Simulation summary

[rev-vdW-DF2] Pt3MnO8 (space group R-3m): unit-cell edge length a = 6.169 angstrom, lattice parameter c = 12.93 angstrom, ρ_calc = 8.980 g/cm³, average distance from each atom to its closest neighbor = 1.980 angstrom